1. NaBF4 [I-42m]: DFT-HSE06 net moment 0.0 μB/atom
2. monoclinic Mg₂H(BH₄)₃ [#9]: DFT-r2SCAN density 0.76 g/cm³, energy above competing phases 14 meV/atom, cohesive energy 3.15 eV/atom